First-principles data

Formula	Symmetry	Method	ΔEf [eV/atom]	experiment
cubic Ir2Tm2H3	Im-3m	DFT (r2SCAN)	-0.65	-
hexagonal CdBaSi	P6_3/mmc	DFT (r2SCAN)	-0.44	-
cubic ScLiRb2F6	Fm-3m	DFT (r2SCAN)	-3.60	-
orthorhombic manganese sulfate	Pnma	r2SCAN+U	-1.84	MnSO4 (Cmcm): formation enthalpy -1.8401 eV/atom (298 K, evaluated from literature data)
C15 Ni2Ca	Fd-3m	DFT (r2SCAN)	-0.12	-
rhombohedral Er2Ba3O6	R-3c	DFT (r2SCAN)	-3.31	-
tetragonal TiGeSb	P4/nmm	DFT (r2SCAN)	-0.45	-
orthorhombic Ga2NiLi3	Imm2	DFT (r2SCAN)	-0.31	-
monoclinic GaFePbO4	C2	r2SCAN+U	-1.74	-
rhombohedral Sn3Ba	R-3m	DFT (r2SCAN)	-0.46	Sn3Ba (P63/mmc): formation enthalpy -194.6 kJ/mol
orthorhombic HgBiO2I	Pnma	r2SCAN+rVV10	-0.81	-
HgGaCl4	C2/m	rev-vdW-DF2	-1.02	-